Simulation summary

Compound	System	Method	Remark	Result
aqueous equilibrium [FeCl3(H2O)3]⁻ ⇌ [FeCl3(OH)]²⁻ + 2 H2O + H⁺	-	r2SCAN-D4/SMD//B3LYP-D4 with 12 explicit outer waters	the same calculation in ωB97M-V/SMD missed its lab check; the method's mean absolute error on like measurements is 2.6 log units	pKa at 25 °C 9.0
acid dissociation [Si(C6H6O7)(OH)3]⁻ ⇌ [Si(C6H5O7)(OH)3]²⁻ + H⁺ in aqueous solution	ligand, in any protonation state: citrate	r2SCAN-D4/SMD//B3LYP-D4 with 12 explicit outer waters	the same calculation in ωB97M-V/SMD missed its lab check; the method's mean absolute error on like measurements is 2.6 log units	pKa at 25 °C 1.7
the aqueous equilibrium [Au(OH)(H2O)] ⇌ [Au(OH)2]⁻ + H⁺	-	PBE0-D3(BJ)/SMD//B3LYP-D4 with 12 explicit outer waters	the same calculation in ωB97M-V/SMD missed its lab check; the method's mean absolute error on like measurements is 2.2 log units	pKa at 25 °C 7.0
formation of the [Nb(C6H5O7)(OH)3]⁻ anion by H⁺ release from aqueous [Nb(C6H6O7)(OH)3]	ligand, in any protonation state: citrate	ωB97M-V/SMD//B3LYP-D4 with no outer waters and a literature proton hydration energy	this method missed its lab check; the method's mean absolute error on like measurements is 4.1 log units	pKa at 25 °C -2.5; standard Gibbs energy of reaction at 25 °C -14.4 kJ/mol
dissociation of [Ni(HO2)(H2O)5]⁺ into [Ni(HO2)(OH)(H2O)4] and H⁺ in aqueous solution	ligand, in any protonation state: peroxide	ωB97M-V/C-PCM//B3LYP-D4 with no outer waters and a literature proton hydration energy	the same calculation in ωB97M-V/SMD missed its lab check	pKa at 25 °C 11.1
acid dissociation [Ce(C6H4O2)(H2O)7]⁺ ⇌ [Ce(C6H4O2)(OH)(H2O)4] + 2 H2O + H⁺ in water	ligand, in any protonation state: catecholate	PBE0-D3(BJ)/SMD//B3LYP-D4 with no outer waters and a literature proton hydration energy	the same calculation in ωB97M-V/SMD missed its lab check; the method's mean absolute error on like measurements is 4.1 log units	pKa at 25 °C 11.1
aqueous hydrolysis step [SbF3(OH)]⁻ + H2O → [SbF3(OH)2]²⁻ + H⁺	-	LC-ωPBE-D3(BJ)/SMD//B3LYP-D4 with no outer waters and a literature proton hydration energy	the same calculation in ωB97M-V/SMD missed its lab check; the method's mean absolute error on like measurements is 4.1 log units	pKa at 25 °C 21.7
dissociation of [Ni(OH)(H2O)5]⁺ into [Ni(OH)2(H2O)4] and H⁺ in aqueous solution	-	r2SCAN-D4/SMD//B3LYP-D4 with no outer waters and a literature proton hydration energy	the same calculation in ωB97M-V/SMD missed its lab check; the method's mean absolute error on like measurements is 4.0 log units	pKa at 25 °C 14.3
formation of the [CoCl3(OH)(H2O)2]⁻ anion by H⁺ release from aqueous [CoCl3(H2O)3]	-	PBE0-D3(BJ)/SMD//B3LYP-D4 with no outer waters and a literature proton hydration energy	the same calculation in ωB97M-V/SMD missed its lab check; the method's mean absolute error on like measurements is 4.1 log units; a closed shell was kept, though an open one is lower	pKa at 25 °C 8.5
aqueous-phase deprotonation [Ga(C3H3O4)(H2O)5]²⁺ → [Ga(C3H2O4)(H2O)4]⁺ + H⁺ + H2O	ligand, in any protonation state: malonate	ωB97M-V/SMD//B3LYP-D4 with no outer waters and a literature proton hydration energy	this method missed its lab check; the method's mean absolute error on like measurements is 4.1 log units	pKa at 25 °C -5.4; standard Gibbs energy of reaction at 25 °C -31.1 kJ/mol
the aqueous equilibrium C10H9N2⁺ ⇌ C10H8N2 + H⁺	ligand, in any protonation state: 2,2′-bipyridine	ωB97M-V/SMD//B3LYP-D4 with 12 explicit outer waters	the method's mean absolute error on like measurements is 1.1 log units; a structure keeps a stray imaginary mode	pKa at 25 °C 4.4; standard Gibbs energy of reaction at 25 °C 25.4 kJ/mol
formation of the [TaCl2(OH)4]⁻ anion by H⁺ release from aqueous [TaCl2(OH)3(H2O)]	-	DLPNO-CCSD(T)/CBS//B3LYP-D4 plus ωB97M-V/SMD solvation with no outer waters and a literature proton hydration energy	the same calculation in ωB97M-V/SMD missed its lab check; the method's mean absolute error on like measurements is 4.4 log units	pKa at 25 °C 1.3
the aqueous equilibrium [CoF(H2O)5]⁺ ⇌ [CoF(OH)(H2O)4] + H⁺	-	ωB97M-V/SMD//B3LYP-D4 with 12 explicit outer waters	this method missed its lab check; the method's mean absolute error on like measurements is 1.6 log units	pKa at 25 °C 9.8; standard Gibbs energy of reaction at 25 °C 56.0 kJ/mol
dissociation of [Zn(HSO4)(H2O)5]⁺ into [Zn(SO4)(H2O)5] and H⁺ in aqueous solution	ligand, in any protonation state: sulfate	r2SCAN-D4/SMD//B3LYP-D4 with 12 explicit outer waters	the same calculation in ωB97M-V/SMD missed its lab check; the method's mean absolute error on like measurements is 2.6 log units	pKa at 25 °C -2.3
reaction [Ni(C3H4N2)(H2O)5]²⁺ ⇌ [Ni(C3H4N2)(OH)(H2O)4]⁺ + H⁺ in aqueous solution	ligand, in any protonation state: pyrazole	LC-ωPBE-D3(BJ)/SMD//B3LYP-D4 with no outer waters and a literature proton hydration energy	the same calculation in ωB97M-V/SMD missed its lab check; the method's mean absolute error on like measurements is 4.1 log units	pKa at 25 °C 11.4
formation of the [AuCl(OH)]⁻ anion by H⁺ release from aqueous [AuCl(H2O)]	-	ωB97M-V/SMD//B3LYP-D4 with 12 explicit outer waters plus a DLPNO-CCSD(T) correction found without them	the same calculation in ωB97M-V/SMD missed its lab check; the method's mean absolute error on like measurements is 1.9 log units	pKa at 25 °C 6.7
the aqueous equilibrium [CrO2(O2)(OH)]⁻ ⇌ [CrO3(O2)]²⁻ + H⁺	ligand, in any protonation state: peroxide	DLPNO-CCSD(T)/CBS//B3LYP-D4 plus ωB97M-V/SMD solvation with no outer waters and a literature proton hydration energy	the same calculation in ωB97M-V/SMD missed its lab check; the method's mean absolute error on like measurements is 4.4 log units; a large T1 diagnostic	pKa at 25 °C 21.1
dissociation of [Sb(OH)4(H2O)2]⁺ into [Sb(OH)5(H2O)] and H⁺ in aqueous solution	-	ωB97M-V/C-PCM//B3LYP-D4 with no outer waters and a literature proton hydration energy	the same calculation in ωB97M-V/SMD missed its lab check	pKa at 25 °C -10.1
protolytic equilibrium [Cd(OH)2(H2O)3] ⇌ H⁺ + [Cd(OH)3(H2O)]⁻ + H2O in aqueous medium	-	LC-ωPBE-D3(BJ)/SMD//B3LYP-D4 with no outer waters and a literature proton hydration energy	the same calculation in ωB97M-V/SMD missed its lab check; the method's mean absolute error on like measurements is 4.1 log units	pKa at 25 °C 14.6
the aqueous equilibrium [In(NH3)2(H2O)4]³⁺ ⇌ [In(NH3)2(OH)(H2O)3]²⁺ + H⁺	-	ωB97M-V/C-PCM//B3LYP-D4 with no outer waters and a literature proton hydration energy	the same calculation in ωB97M-V/SMD missed its lab check	pKa at 25 °C -5.0
the aqueous equilibrium [Zn(C2H7NO)(H2O)4]²⁺ ⇌ [Zn(C2H7NO)(OH)(H2O)]⁺ + 2 H2O + H⁺	ligand, in any protonation state: ethanolamine	r2SCAN-D4/SMD//B3LYP-D4 with no outer waters and a literature proton hydration energy	the same calculation in ωB97M-V/SMD missed its lab check; the method's mean absolute error on like measurements is 4.0 log units	pKa at 25 °C 9.6
the aqueous equilibrium NH3OH⁺ ⇌ NH2OH + H⁺	ligand, in any protonation state: hydroxylamine	ωB97M-V/SMD//B3LYP-D4 with 12 explicit outer waters	the method's mean absolute error on like measurements is 1.1 log units	pKa at 25 °C 5.8; standard Gibbs energy of reaction at 25 °C 33.3 kJ/mol
protolytic equilibrium [Ti(C4H4O6)(OH)2(H2O)2] ⇌ H⁺ + [Ti(C4H3O6)(OH)2(H2O)]⁻ + H2O in aqueous medium	ligand, in any protonation state: L-tartrate	r2SCAN-D4/SMD//B3LYP-D4 with no outer waters and a literature proton hydration energy	the same calculation in ωB97M-V/SMD missed its lab check; the method's mean absolute error on like measurements is 4.0 log units	pKa at 25 °C 0.6
formation of the [Zn(C2H5O7P2)(H2O)4]⁻ anion by H⁺ release from aqueous [Zn(C2H6O7P2)(H2O)4]	ligand, in any protonation state: 1-hydroxyethane-1,1-diphosphonate	LC-ωPBE-D3(BJ)/SMD//B3LYP-D4 with no outer waters and a literature proton hydration energy	the same calculation in ωB97M-V/SMD missed its lab check; the method's mean absolute error on like measurements is 4.1 log units	pKa at 25 °C 5.1
the aqueous equilibrium [Fe(C6H5O7)(H2O)3] ⇌ [Fe(C6H5O7)(OH)(H2O)2]⁻ + H⁺	ligand, in any protonation state: citrate	LC-ωPBE-D3(BJ)/SMD//B3LYP-D4 with no outer waters and a literature proton hydration energy	the same calculation in ωB97M-V/SMD missed its lab check; the method's mean absolute error on like measurements is 4.1 log units	pKa at 25 °C 5.1
dissociation of [CoF2(H2O)4]⁺ into [CoF2(OH)(H2O)3] and H⁺ in aqueous solution	-	DLPNO-CCSD(T)/CBS//B3LYP-D4 plus ωB97M-V/SMD solvation with no outer waters and a literature proton hydration energy	the same calculation in ωB97M-V/SMD missed its lab check; the method's mean absolute error on like measurements is 4.4 log units; a closed shell was kept, though an open one is lower	pKa at 25 °C 1.8
formation of the [Al(C6H5O7)(OH)(H2O)2]⁻ anion by H⁺ release from aqueous [Al(C6H5O7)(H2O)3]	ligand, in any protonation state: citrate	ωB97M-V/SMD//B3LYP-D4 with 12 explicit outer waters plus a DLPNO-CCSD(T) correction found without them	the same calculation in ωB97M-V/SMD missed its lab check; the method's mean absolute error on like measurements is 1.9 log units	pKa at 25 °C 6.4
dissociation of [VO(O2)(OH)(H2O)3] into [VO(O2)(OH)2]⁻, H⁺ and 2 H2O in water	ligand, in any protonation state: peroxide	ωB97M-V/C-PCM//B3LYP-D4 with no outer waters and a literature proton hydration energy	the same calculation in ωB97M-V/SMD missed its lab check	pKa at 25 °C -6.8
aqueous-phase deprotonation [Ce(C5H7O2)(H2O)7]²⁺ → [Ce(C5H7O2)(OH)(H2O)5]⁺ + H⁺ + H2O	ligand, in any protonation state: acetylacetonate	ωB97M-V/SMD//B3LYP-D4 with no outer waters and a literature proton hydration energy	this method missed its lab check; the method's mean absolute error on like measurements is 4.1 log units	pKa at 25 °C 10.6; standard Gibbs energy of reaction at 25 °C 60.2 kJ/mol
formation of the [SbCl2(OH)2]⁻ anion by H⁺ release from aqueous [SbCl2(OH)(H2O)]	-	DLPNO-CCSD(T)/CBS//B3LYP-D4 plus ωB97M-V/SMD solvation with no outer waters and a literature proton hydration energy	the same calculation in ωB97M-V/SMD missed its lab check; the method's mean absolute error on like measurements is 4.4 log units	pKa at 25 °C 2.4
the aqueous equilibrium [ScF(H2O)5]²⁺ ⇌ [ScF(OH)(H2O)4]⁺ + H⁺	-	r2SCAN-D4/SMD//B3LYP-D4 with no outer waters and a literature proton hydration energy	the same calculation in ωB97M-V/SMD missed its lab check; the method's mean absolute error on like measurements is 4.0 log units	pKa at 25 °C 1.8
acid dissociation [BF2(OH)2]⁻ ⇌ [BOF2(OH)]²⁻ + H⁺ in aqueous solution	-	ωB97M-V/C-PCM//B3LYP-D4 with no outer waters and a literature proton hydration energy	the same calculation in ωB97M-V/SMD missed its lab check	pKa at 25 °C 35.3